Relaxed structures from a DFT study of these cases:
- bulk wurtzite Ga0.67Sc0.33N; ordered alloy with zigzag chains of the rarer cation, stress-free
- bulk NiAs-type WN; stress-free
- a shorted capacitor of wurtzite Ga0.67Sc0.33N (0001) between W-ended WN(0001) electrodes; 8 cation planes thick, ordered alloy with zigzag chains of the rarer cation, NiAs-type WN strained to fit the film, single domain

They can include metastable forms, forms that only their symmetry keeps from distorting, and reference structures, such as a clean host or a free molecule. Many lattices were held, and may come from another functional. Learned potentials proposed many of the starting structures, and made any amorphous part.

A periodic stack of film and electrode (16 Ga, 40 N, 8 Sc and 20 W atoms), relaxed in r2SCAN+rVV10 with its third lattice vector free:
84
Lattice="5.7246 0 0 -2.8623 4.9581 0 -1.2152 -1.0843 34.5213" pbc="T T T"
Sc 2.844 4.512 0.06
Ga -0.091 3.759 0.163
N 2.973 1.918 1.702
N 0.105 3.238 1.979
N -0.054 0.047 2.14
Sc 2.013 0.155 2.493
Ga -0.968 1.738 2.507
Ga 1.94 3.301 2.603
N -1.048 1.81 4.463
N 1.84 3.222 4.515
N 2.012 0.057 4.626
Sc -0.052 0.052 5.032
Ga -0.005 3.311 5.127
Ga 2.88 1.729 5.176
N 2.936 1.805 7.105
N 0.071 3.235 7.071
N -0.102 0.043 7.162
Sc 1.949 0.037 7.625
Ga -0.952 1.722 7.73
Ga 1.898 3.326 7.729
N 1.997 0.04 9.726
N -1.017 1.792 9.676
N 1.839 3.254 9.688
Sc -0.024 0.049 10.26
Ga 2.863 1.702 10.295
Ga -0.013 3.335 10.309
N 2.92 1.753 12.249
N 0.033 3.286 12.267
N -0.045 0.064 12.378
Ga 1.912 3.322 12.818
Ga -0.966 1.729 12.9
Sc 1.952 0.052 12.997
N 1.848 3.246 14.718
N -1.042 1.774 14.873
N 1.943 0.014 15.201
Ga 0.066 3.257 15.52
Sc -0.164 0.012 15.563
Ga 2.854 1.799 15.604
Ga 1.531 2.679 17.568
Sc 2.188 -0.271 17.869
Ga -0.192 0.772 18.392
N -1.242 3.3 19.327
N 2.999 0.78 19.39
N 1.571 3.287 19.383
W -1.317 1.644 20.565
W 1.568 1.619 20.571
W -2.699 4.095 20.553
W 0.147 4.099 20.643
N 0.122 0.792 21.881
N -1.299 3.275 21.958
N 2.981 0.785 22.072
N 1.561 3.267 22.061
W 1.446 1.552 23.445
W -1.199 1.656 23.434
W -2.651 4.161 23.429
W 0.012 4.019 23.485
N 4.407 -0.041 24.768
N 2.983 2.441 24.753
N 1.546 -0.033 24.984
N 0.122 2.431 24.982
W 3.095 -0.801 26.316
W -1.412 1.539 26.287
W 1.662 1.682 26.314
W -2.861 4.031 26.284
N 0.125 0.778 27.633
N -1.312 3.271 27.616
N 2.988 0.786 27.827
N 1.545 3.261 27.848
W 0.215 -0.818 29.14
W -1.204 1.689 29.134
W 2.88 -0.902 29.171
W 1.469 1.549 29.171
N -1.326 -0.034 30.528
N -2.747 2.416 30.562
N 1.543 -0.037 30.729
N 0.117 2.434 30.662
W 0.097 -0.89 31.974
W 2.969 -0.872 32.035
W -1.314 1.572 31.986
W 1.549 1.591 32.075
N -1.312 -0.02 33.241
N -2.726 2.426 33.28
N 0.097 2.422 33.333
Ga 1.518 0.11 34.26
